Calculated properties

[DFT-PBEsol] monoclinic As2 Mo1 (C2/m, no. 12), +4.5% uniaxial strain along [001]: near-Fermi-level density of states (DOS, window half-width ≈ 0.2 eV) = 0.297 states/eV per atom, strain energy per atom = 22.18 meV per atom, uniaxial stress (tension positive) = 9.708 GPa
[DFT-r2SCAN] orthorhombic Co1 Ge2 (Cmce, no. 64), -1.5% biaxial strain in the (100) plane (remark: without LO-TO splitting): ω_max(Γ) = 301 cm-1
[rev-vdW-DF2] orthorhombic Ge1 Pt3 Si2 Ti3 (Imm2, no. 44): cell volume per atom = 17.3 A^3/atom
[DFT-PBEsol] Zn5STe4 (R3m), +1.12% shear strain between [11-20] and [0001]: lowest Γ-point phonon frequency excluding acoustic modes (imaginary reported as negative) = 30.30 cm-1
[B3PW91] orthorhombic Li2NiO2: theoretical E_gap = 3.73 eV
[DFT-PBEsol] tetragonal ordered Hg0.5Zn0.5Se (P-4m2, no. 115) (remark: without LO-TO splitting): ω_max(Γ) = 204 cm-1
[DFT-PBEsol] orthorhombic Pd1 Si2 V2 (Immm, no. 71): bulk modulus B0 = 193 GPa
[DFT-PBEsol] Al2PAs (P-4m2), +2.4% uniaxial strain along [001], other dimensions held: strain energy per atom = 4.500 meV per atom, uniaxial stress (tension positive) = 2.769 GPa
[DFT-PBEsol] tetragonal Br1 Te1 Y1 (P4/nmm, no. 129): bulk modulus B0 = 63 GPa
[PET-MAD-S 1.6 (machine-learned potential)] ZnLa2N2 (I4/mmm): elastic constant C44 = 88.04 GPa, ν (Hill average) = 0.222, longitudinal wave velocity of the polycrystalline aggregate = 5.440 km s⁻¹, polycrystalline shear wave velocity = 3.252 km s⁻¹, θD from elastic constants = 411.0 K
[B3LYP] monoclinic Ca1 O8 Sn3 Sr1 (Cm, no. 8): polycrystalline shear wave velocity = 3.006 km s⁻¹, θD from elastic constants = 407.9 K
[DFT-r2SCAN] trigonal Al3 Nb1 Ti2 (P-3m1, no. 164): basal-plane ρe-ph at 300 K = 47.41 μΩ·cm, phonon-limited resistivity along the c axis at 300 K = 31.30 μΩ·cm, electron-phonon coupling constant λ = 0.412, electron mean free path λ (300 K) = 4.305 nm
[DFT-PBEsol] monoclinic Ga1 Si1 Sr2 (C2, no. 5): cell volume per atom = 28.4 A^3/atom
[DFT-r2SCAN] trigonal Mo5 Ta4 (P-3m1, no. 164): cell volume per atom = 16.5 A^3/atom
[PET-MAD-S 1.6 (machine-learned potential)] MgNaN (Ama2): enthalpy of formation = -0.06 eV/atom
[DD-RSH-CAM] Zn2HfTiN4 (P2/m): theoretical E_gap = 2.04 eV
[HISS] trigonal Mn1 Te4 Ti1 (P-3m1, no. 164), at 1.5 GPa: theoretical E_gap = 0.00 eV
[DFT-r2SCAN] tetragonal ordered In0.8Al0.2Sb (I-4m2, no. 119): hole effective mass mh* harmonically averaged over directions = 0.063 m_e, Hill shear modulus = 24.30 GPa, isotropic Young's modulus in the Voigt–Reuss–Hill (VRH) scheme = 61.98 GPa, elastic constant C11 = 83.49 GPa, elastic constant C12 = 19.88 GPa
[PET-OMat-S (machine-learned potential)] tetragonal Ag2 Rh3 Zn1 (P4/mmm, no. 123): bulk modulus B0 = 147 GPa
[DFT-PBEsol] orthorhombic Ge1 Si1 Ta1 (Fdd2, no. 43), on the lattice of MoGeSi: intrinsic resistivity at 300 K = 19.2 μΩ·cm [experimental value: unstrained Ge1 Si1 Ta1 (P6222): resistivity 60 μΩ cm (298 K)]
[DFT-PBEsol] tetragonal Ag2 Al6 Fe3 Mn1 (I4mm, no. 107): bulk modulus B0 = 145 GPa
[r2SCAN+rVV10] rhombohedral Al2 Ca1 S4 (R-3m, no. 166): hole effective mass mh* harmonically averaged over directions = 0.832 m_e
[PET-OMat-S (machine-learned potential)] Cu3Au-type TiPt3, -1% uniaxial strain along [111]: strain energy per atom = 1.609 meV per atom, uniaxial stress (tension positive) = -3.386 GPa
[N12] CoGeSi (F-43m): elastic constant C44 = 57.03 GPa, ν (Hill average) = 0.361, longitudinal wave velocity of the polycrystalline aggregate = 5.883 km s⁻¹, polycrystalline shear wave velocity = 2.746 km s⁻¹, θD from elastic constants = 388.2 K